rev-vdW-DF2//r2SCAN+rVV10 gives the removal of one surface atom as H2O(g) on bare ZrO2(001) (monoclinic, rearranged, 8.4 HF adsorbed per nm²) (lateral cell area of 1.07 nm²) (remark: not checked against measurements; a rebuilt layer, which a real surface needn't reach; an upper bound) a lowest-energy removal cost among the sites examined, any ligands taken off the surface of 0.81 eV. DD-PBE0 on HSE06 geometries predicts that lead at the silicon position in α-quartz SiO2 (P3221) (charge -1, spin 1/2, about C1 symmetry, nucleus: O with 1 Si at 1.58 Å and 1 Pb at 2.13 Å, 2.13 Å from the atom with the most spin) has an isotropic part of the ¹⁷O hyperfine tensor of -129 MHz, a ¹⁷O anisotropic HFCC A_aniso (A∥ = A_iso + 2A_aniso) of -31.0 MHz and a ∫(ρ↑ − ρ↓) dV over the atom's Voronoi cell of 0.184 electrons. rev-vdW-DF2//r2SCAN+rVV10 gives the reaction O-H* + Al2Me6 → O-Al2Me5* + CH4 (first ligand exchange) on hydroxylated α-Al2O3(0001), with 15.3 bridging OH per nm² (periodic cell with a 1.37 nm² cross section) (remark: r2SCAN+rVV10 missed its lab check on barriers; a lower path may exist) an intrinsic activation energy (adsorbed state to transition state) of 0.80 eV, a transition-state energy relative to the separated reactants of -0.20 eV, an activation barrier for the reverse reaction, starting from the adsorbed products of 2.16 eV and an effective activation barrier E_eff (maximum height of any state above any preceding state, desorption included) of 0.80 eV. r2SCAN with a full core hole gives an O atom (neighbours Ga at 1.86 Å (which has 4 O), Zn at 2.00 Å (4 O), Zn at 2.04 Å (5 O), Zn at 2.09 Å (5 O)) in amorphous In-Ga-Zn oxide (In:Ga:Zn = 1:1:2) (defect-free, quenched sample 6, 1 eV broadening, energy scale calibrated to ZnO's measured peak) (remark: not checked against measurements; a learned potential made the glass) an O K-edge XANES peak height (absolute cross section, peak 1 of 2) of 1.06 Mb and an absolute height of the 2nd of 2 peaks in the oxygen K-edge absorption spectrum of 1.06 Mb. r2SCAN ΔSCF on r2SCAN+rVV10 geometries predicts that a Cl atom (bonded to 3 Ta of the surface; one of 2 alike) of reacted HfCl4 (split into Cl2Hf (on Ta) and 2 × Cl (on Ta)) on bare θ-TaN(0001), ending in Ta (adsorbed at a surface density of 1.12 × 10¹⁴ per cm²) (remark: its lab check passed, but had no case like this; the surface is metastable, as it has a lower form; other products may be lower) has a BE(Cl 2p3/2) relative to the Fermi edge with single-line experimental calibration of 200.24 eV. rev-vdW-DF2 on r2SCAN+rVV10 geometries predicts that one N2 molecule in glassy GeSe2 (bottleneck of one cell, d(center–nearest atom) = 2.4 Å in the unperturbed host, guest–host d_min = 2.90 Å for N···Se) (remark: not checked against measurements; a learned potential made the glass; the top is approximate, as no saddle converged) has a permeation activation energy EP (maximum along the most favorable pathway through the glass, measured from the free gas) of 0.83 eV. r2SCAN+rVV10 gives the band of the O-H stretch of hydrogen-bonded OH bonded to two Zn (one mode per cell) at the reacting site before the step O-H* + O-AlCl2* → (O)2AlCl* + HCl (earlier: AlCl3 monomer binds at O-H and loses Cl as HCl) on a-InGaZnO4 terminated by OH at an areal density of 6.9 nm⁻² (lateral cell size 1.2 nm²) (remark: one small patch, and a learned potential made the glass; other bonds also changed, which the equation doesn't show) an average length of the stretching bonds of 0.971 Å, a bond-parallel Cartesian force constant k∥ between the two bonded atoms of 45.7 eV/Å² and a H···O H-bond distance of 2.17 Å. r2SCAN+rVV10 gives initially bare bixbyite In2O3(111), after adsorbing 6.8 H per nm² (1.78 nm² cell) (remark: a rebuilt layer, which a real surface needn't reach; electrons probably enter the slab's conduction band, so it's sensitive to the cell and method) a mean Bader charge before the modification, lifted surface O bonded to 1 H of the added atoms of -1.28 e and a mean Bader charge after the modification, lifted surface O bonded to 1 H of the added atoms of -1.25 e. a mean-field microkinetic model on RPBE//rev-vdW-DF2 (worse than guessing on published processes) gives the thermal ALD process for Ti5Si3 with Ti(CH3)Cl3 as the first precursor and SiH2I2 as the second reactant on Si- and Ti-co-terminated Ti5Si3(0001) (doses: 10 Pa for 2 s then 100 Pa for 10 s, with 5 s purges) (remark: this model missed its lab check; growth from the precursor alone may be false; the model has no sink for the precursor's carbon, so any that stays limits growth; saturation is unsure, as dense layers rebuild the surface; no growth of Ti5Si3; that may be false, as this functional puts deposition too far uphill) a net per-cycle Si growth at 100 °C of 0.00 atoms/nm², a net per-cycle Ti growth at 100 °C of 0.00 atoms/nm², a net per-cycle Si growth at 200 °C of -0.026 atoms/nm² and a net per-cycle Ti growth at 200 °C of -0.044 atoms/nm². PBEsol ΔSCF on r2SCAN+rVV10 geometries gives a surface Ru atom (bonded to 4 H and 9 Ru; 0.1 Å above the adsorbate-free surface's top heavy atom) beside intact adsorbed SO2 on Ru(0001), with a full layer of H in fcc hollows (coverage 0.99 per nm²) (remark: a bond of the surface opens) a BE(Ru 3d5/2) relative to the Fermi edge with single-line experimental calibration of 279.90 eV and a Ru 3d5/2 chemical shift referenced to the substrate's own Ru 3d5/2 line of -0.10 eV. a collision-limit estimate on PBE0-D3(BJ) gives the gas-phase reaction [AlMe2(SMe)]2 → 2 AlMe2(SMe) (remark: not checked against measurements) an upper-bound log10 k(p→∞) at 200 °C, with k in s⁻¹ of 0.2, an upper-bound log10 k(p→∞) at 300 °C, with k in s⁻¹ of 3.7 and an upper-bound log10 k(p→∞) at 400 °C, with k in s⁻¹ of 6.1. rev-vdW-DF2 gives TaF5 on the C2H5-modified Al3Ta(110) slab (aluminum termination, initial C2H5 surface density 2.9 per nm²) (simulation cell of 1.4 nm² in the surface plane) (remark: this method missed its lab check on clean surfaces) a ΔE_ads (negative for stable adsorption) of -2.11 eV and an adsorption energy difference from the bare surface (positive if weaker) of 0.10 eV. rev-vdW-DF2 predicts that SiH3CH3 adsorbed on Co/Si-terminated CoSi(100) precovered with 6.8 CH3 per nm² (1.17 nm² cell) has a length of the longest Si-H bond within the adsorbed species of 1.81 Å. PBEsol on HSE06 geometries gives a regular As-As bond with added 2 H (charge 0; 1.2 Å into the In0.5Ga0.5As from the interface; nearest its centre are As at 1.2 Å, H at 1.4 Å and In at 2.5 Å) in a stack of Al2O3 on As-terminated In0.5Ga0.5As(001) (remark: atoms' shifts narrowly missed their lab check; one small model of the interface; the alloy is an ordered stand-in; atoms move off their sites) an Al 2p ΔBE due to the defect (initial state, single atom, r = 3.3 Å from the defect centre) of 0.13 eV, an As 3d ΔBE due to the defect (initial state, single atom, r = 3.6 Å from the defect centre) of 0.16 eV, an As 3d ΔBE due to the defect (initial state, single atom, r = 3.7 Å from the defect centre) of 0.16 eV, an O 1s ΔBE due to the defect (initial state, single atom, r = 3.8 Å from the defect centre) of 0.10 eV, an In 3d ΔBE due to the defect (initial state, single atom, r = 4.0 Å from the defect centre) of 0.06 eV and an In 3d ΔBE due to the defect (initial state, single atom, r = 4.2 Å from the defect centre) of 0.06 eV. RPBE//rev-vdW-DF2 predicts that the breakdown of surface-bound CH3 to adsorbed CH2 and one H adatom on rhodium (211) precovered with 7.5 × 10¹⁴ CH3/cm² (simulation cell of 1.07 nm² in the surface plane) (remark: an adsorbed state may be short-lived; the layer rearranges into a higher form than its reference, and a lower one may exist) has an Ea of the reverse step, with the products adsorbed apart as the reference of 0.62 eV. r2SCAN+rVV10 predicts that a fluorinated rutile GeO2(110) slab (initially 5.6 terminal F nm⁻² and 5.6 μ-F nm⁻²) with 1.9 O nm⁻² exchanged for 2 F each (lateral cell area of 1.07 nm²) (remark: a rebuilt layer, which a real surface needn't reach; sensitive to the slab's thickness) has a number of severed backbonds in the slab cell of 8. HSE06 gives a P vacancy near the interface of pseudomorphic In0.5Ga0.5P on GaAs(001) (6.3 Å into the In0.5Ga0.5P from interface 1, at a site bonded to 2 Ga + 2 In) (remark: one site in one model; this method missed its lab check; includes rebonding) a total mass-weighted displacement, +1/-1 of 13.4 amu^½ Å. HSE06 ΔSCF on r2SCAN geometries predicts that an O atom (neighbours Ga at 1.87 Å (which has 4 O), Ga at 1.92 Å (4 O), In at 2.33 Å (6 O), In at 2.34 Å (5 O); 2.58 Å from the defect) at an O vacancy (charge +2; the missing O was bonded to 2 In and 2 Ga; nearest metals Ga at 2.2 Å, Ga at 2.3 Å, In at 2.3 Å, In at 2.4 Å and Ga at 3.6 Å) in amorphous In-Ga-O with In:Ga = 3:1 (remark: not checked against measurements; a learned potential made the glass; without the cell's charged background, about 0.2 eV higher per unit of positive charge) has an O 1s chemical shift in binding energy, referenced to the average of all O sites in the defect-free film of 0.95 eV. r2SCAN on r2SCAN+rVV10 geometries predicts that the reaction Si-C + HBr → Si-Br + H-C of one molecule with one Si-C bond in a-SiOC (9 at.% C, H-free, Si42C10O64 supercell) (at one 1.97 Å Si–C bond picked for a low product, with the attacked Si bonded to 3 O and 1 C, and the leaving C to 4 Si at 100°, 110° and 111° to the bond) (remark: barely checked against measurements; the glass is a bond-switching model; other bonds change too; probably about 0.2 eV too low, to judge by coupled cluster on molecules; the highest of 2 saddles; a higher saddle may lie on the way) has an energy of the transition state with respect to the separated reactants (free molecule and glass) of 1.70 eV and an ETS − E(lowest state of the molecule beside the bond) of 1.87 eV. binary-encounter-Bethe (BEB) theory on Hartree-Fock orbitals with an ωB97M-V threshold predicts that gaseous BCl2(NiPr2) (name: dichloro(diisopropylamino)borane) (remark: not checked against measurements) has a total ionization cross section at an incident electron energy of 10 eV of 0.110 Å², a total ionization cross section at an incident electron energy of 12 eV of 0.428 Å², a total ionization cross section at an incident electron energy of 15 eV of 2.19 Å², a total ionization cross section at an incident electron energy of 20 eV of 7.64 Å², a total ionization cross section at an incident electron energy of 30 eV of 15.9 Å² and a total ionization cross section at an incident electron energy of 50 eV of 23.1 Å². r2SCAN+rVV10//rev-vdW-DF2 gives PH3* → PH2* + H* on the Al-terminated NiAl(100) surface (remark: not checked against measurements) a reaction energy with each species adsorbed separately of -1.34 eV. B2GP-PLYP-D3(BJ)//ωB97X-D3(BJ) gives the gas-phase dissociation Hf(NHtBu)(OMe)3 → Hf(OMe)3 + NHtBu (remark: not checked against measurements) a BDE(0 K) of 4.38 eV. DD-PBE0 + transition-state theory with r2SCAN prefactors predicts that interstitial H in amorphous In-La oxide (In:La = 5:1) (mean over sites) (remark: a learned potential made the glass; not checked against measurements; a larger cell would probably lower r2SCAN's barrier at some sites) has a lg(k/s⁻¹) at 100 °C of the lowest-barrier reaction turning metal-bound H into hydroxyl, q = -1 of -0.8, a lg(k/s⁻¹) at 250 °C of the lowest-barrier reaction turning metal-bound H into hydroxyl, q = -1 of 3.1 and a lg(k/s⁻¹) at 400 °C of the lowest-barrier reaction turning metal-bound H into hydroxyl, q = -1 of 5.3. PBEsol on r2SCAN geometries predicts that dissolved Pd in WC (P-6m2) (rich limits set by the pure elements or spontaneous vacancies, ignoring other compounds) (remark: not checked against measurements) has an equilibrium interstitial diffusion activation energy Q in the W-rich limit, measured from its lowest-energy site of 9.27 eV and an equilibrium interstitial diffusion activation energy Q in the C-rich limit, measured from its lowest-energy site of 9.76 eV.